DFT results

1. adsorbate-free Si(001)-(2x1), band of the Si-H stretch of SiH2 bonded to C and Si (2 modes per cell) at the reacting site after the step SiH3CH3(g) → SiH2CH3* + H* (at the two atoms of one dimer (bare Si and bare Si)), 2.4 nm² cell: PBEsol (remark: not checked against measurements; the product may have lower forms) IR intensity per cell with the field normal to the surface 11 km/mol
2. alpha-cristobalite SiO2 (101) surface carrying 4.9 × 10¹⁴ single silanols/cm², band of the O-H stretch of weakly hydrogen-bonded OH bonded to Si (3 modes per cell) at the reacting site after the step O-H* + SiMe3Cl → O-SiMe2Cl* + CH4, 1.6 nm² cell: rev-vdW-DF2 (remark: not checked against measurements; the product may have lower forms) IR intensity per cell with the field normal to the surface 210 km/mol